yttrium lead telluride Y2PbTe4 (P-1), point defect v_Te⁰ (4-fold site), relative to the pure elements, supercell of 35 atoms by r²SCAN (remark: doubtful: it includes the strain energy of another functional's geometry) -> formation enthalpy 3.57 eV